First-principles data

| compound | symmetry | system | method | remark | result |
|---|---|---|---|---|---|
| TaAu5 | No. 12 | - | DFT (r2SCAN) | - | a-axis length 12.31 Å; cell parameter along the b axis 2.875 Å; c-axis length 6.181 Å; density 18.31 g/cm³; average nearest-neighbor distance ⟨dNN⟩ 2.842 Å; angle β between the conventional lattice vectors a and c 104.9 deg |
| AgTe2S | No. 8 | - | PET-MAD-S 1.6 (machine-learned potential) | without LO-TO splitting | top zone-centre optical mode 272 cm⁻¹ |
| W3TaSi8 | No. 123 | - | HLE17 | - | N(E) within ~0.4 eV of EF 0.196 states/eV per atom |
| LaSn3P4 | No. 221 | - | DFT (LDA) | - | G_Hill 37.31 GPa; Young's modulus E in the Hill approximation 96.67 GPa; highest phonon frequency at q = 0 for the cell used in the calculation 325.4 cm⁻¹; ν_VRH 0.295; polycrystalline longitudinal elastic wave velocity vl 4.742 km/s; vt (polycrystal) 2.555 km/s |
| ordered Ba0.5Sr0.5Rh2GeAs | No. 38 | - | DFT (r2SCAN) | - | N(E) within ~0.4 eV of EF 0.424 states/eV per atom; highest phonon frequency at q = 0 for the cell used in the calculation 262.2 cm⁻¹; excess enthalpy over a mechanical mixture of I4mm BaRh2GeAs and I4mm SrRh2GeAs 10.60 meV/atom |
| delafossite AgAlO2 | No. 166 | P = 6 GPa | DFT-PBEsol | - | calculated Eg^dir 2.778 eV |
| BaCaSn3O8 | Cm | - | DFT-PBEsol | - | directionally averaged hole effective mass (harmonic mean) 2.645 m_0; G_Hill 40.20 GPa; Young's modulus E in the Hill approximation 106.9 GPa; ν_VRH 0.329; polycrystalline longitudinal elastic wave velocity vl 5.285 km/s |
| Sr2OTe | No. 129 | - | DFT (LDA) | doubtful: it includes the strain energy of another functional's geometry | ΔEf -2.40 eV/atom |
| BaCuSn | No. 187 | at the lattice parameters of BaAuSn | DFT-PBEsol | - | N(E) within ~0.2 eV of EF 0.558 states/eV per atom; Fermi-surface average of vF 4.252 10⁵ m/s |
| ZnSiN2 | R3m | - | PET-OMat-S+D3(BJ) (machine-learned potential) | - | incompressibility 174 GPa |
| PbZn3Se2Te2 | Cm | - | hybrid DFT (HSE06) | - | V/N 28.8 Å3/atom |
| Hg3Be3Se4Te2 | No. 156 | - | DFT (r2SCAN) | - | calculated bandgap 0.00 eV |
| CuGa3As2Te2 | No. 115 | biaxial ε∥ = -0.5%, (110) plane | DFT (LDA) | - | energy relative to the unstrained structure 0.366 meV/atom; mean in-plane stress σ∥ (positive = tensile) -0.484 GPa |
| Mg2AgInS4 | I-42m | - | DFT-PBEsol | - | V/N 23.2 Å3/atom |
| ordered Ga0.25Al0.75N | No. 115 | biaxial ε∥ = +2%, (100) plane | DFT (r2SCAN) | doubtful: the pseudopotential, basis or grid may have caused an error | softest optical mode frequency at q = 0 (negative if unstable) 182.7 cm⁻¹ |
| Rb2MoOBr5 | No. 107 | at the lattice parameters of Cs2MoOBr5 | DFT-PBEsol | - | magnetic moment 0.11 Bohr magnetons per atom |